Within r2SCAN ΔSCF on r2SCAN+rVV10 geometries, an O atom (in C12H10Co2O6; bonded to C; one of 3 alike) of reacted dicobalt hexacarbonyl tert-butylacetylene (rearranged) on HfO2(-111) (monoclinic, clean surface) (coverage 0.76 × 10¹⁴ cm⁻²) (remark: its lab check passed, but had no case like this; other products may be lower; less sure, as electrons probably drifted into a level that the hole pulls down) is found to have an O 1s core ionization energy (relative to the vacuum level of the surface with no adsorbate, calibrated using one experimental peak) of 539.40 eV, an O 1s binding energy shift relative to the substrate peak of 3.92 eV and a relaxation contribution to the O 1s chemical shift with respect to the substrate peak of 0.72 eV.
O3 on O-precovered Rh(211) (7.5 O/nm²) (cell cross-section 1.07 nm^2) was studied in optB88-vdW//rev-vdW-DF2 (remark: the same calculation in rev-vdW-DF2 missed its lab check on clean surfaces; a stray imaginary mode, so a lower structure may lie near; an adsorbed state may be short-lived; it may split as it lands), where its adsorption energy E_ads (negative = bound) equals -2.08 eV and its coverage-induced change in adsorption energy from the clean surface (positive if weaker) equals 1.04 eV.
An O atom (neighbours Zn at 1.85 Å (which has 4 O), Zn at 1.95 Å (4 O), In at 2.15 Å (5 O); 2.55 Å from the defect) at interstitial H (charge -1; as H on metal; nearest metals Zn at 1.6 Å, In at 1.9 Å, In at 2.3 Å, Zn at 3.0 Å and Zn at 3.5 Å) in a-InGaZnO (In:Ga:Zn = 3:1:1) was studied in HSE06 on r2SCAN geometries (remark: such values missed their lab check; a learned potential made the glass; usually not the lowest form at this charge), where its ¹⁷O quadrupolar coupling constant C_Q equals 4.97 MHz and its EFG asymmetry parameter η equals 0.34.
The band of the rock of NH2 bonded to Hf and Si (mixed with the twist of NH2 bonded to Hf and Si; one mode per cell) at the reacting site before the step N-HfCl3* + N2H4 → N-HfCl2(NHNH2)* + HCl (earlier: HfCl4 binds at N-H and loses Cl as HCl) on NH2/NH-terminated β-Si3N4(0001) (6.0 NH2 nm⁻², 6.0 NH nm⁻²) (supercell cross-section 1.5 nm²) was studied in r2SCAN+rVV10 (remark: less sure, as it couples to atoms that were held), where its contribution of the assigned motion to the band equals 40 %.
The reaction C(CH3)3* → H* + CH2C(CH3)2(g) (β-hydride elimination; the group's β H atom goes to a surface As atom that is bonded to its site) at two bonded surface atoms (Ga-C(CH3)3 and bare As) on otherwise clean GaAs(111)A with the 2×2 reconstruction (periodic surface cell, 1.66 nm²) was studied in HSE06-D3(BJ)//r2SCAN+rVV10 (remark: not checked against measurements), where its reaction energy with products at infinite separation equals 1.76 eV, its energy change of reaction up to the adsorbed products equals 1.33 eV and its energy of desorption of the gaseous product equals 0.42 eV.
Within rev-vdW-DF2, the band of the umbrella of CH3 bonded to Si (5 modes per cell) at the reacting site after the step O-H* + SiMe3(NMe2) → O-SiMe3* + HNMe2 on alpha-cristobalite SiO2(101) with mixed OSiMe3/OH termination (2.4 and 2.4 groups/nm², respectively) (supercell cross-section 1.6 nm²) (remark: not checked against measurements; one of several forms of this termination; the product may have lower forms) is found to have an IR band intensity per simulation cell (electric field along the surface normal) of 18 km/mol.
Decohesion at a (001) layer of oxygen atoms substituting for silicon in MoSi2 (I4/mmm, tetragonal) (C11b structure, 2.44 O per nm² or 1 per 4 primitive cells of the plane, charge-neutral cell, cleaved between atomic planes 1.33 Å apart, Si-terminated on both sides, O at the relaxed surface after cleavage) was studied in r²SCAN, where its work function Φ (of the face with O) equals 4.48 eV.
Within r²SCAN, a free-standing 0.71 nm thick (111) film of Ag (Fm-3m) (3 atomic layers, with 6.9 F atoms/nm² adsorbed in an ordered layer on the top face, 300 K, current along [1-21]) (remark: not checked against measurements) is found to have a width-normalised ballistic conductance for a chemical potential shift of -0.2 eV of 6.49 G₀/nm, a width-normalised ballistic conductance for a chemical potential shift of -0.1 eV of 6.62 G₀/nm, a width-normalised ballistic conductance for a chemical potential shift of +0.1 eV of 6.54 G₀/nm and a width-normalised ballistic conductance for a chemical potential shift of +0.2 eV of 6.69 G₀/nm.